Computed values

Within r2SCAN meta-GGA, ordered Sn0.125Si0.875C in R3m, #160 is found to have a formation energy of -0.14 eV per atom.
Within DFT (PBEsol), Sn3Zn7 in C2/m, #12 is found to have a formation energy of 0.11 eV per atom.
As2Cu2PbSr in P-3m1, #164 was studied in DFT (PBEsol), where its formation energy equals -0.41 eV per atom.
InPdTiZr in P4mm, #99 was studied in DFT-LDA (remark: doubtful: it includes the strain energy of another functional's geometry), where its formation energy equals -0.46 eV per atom.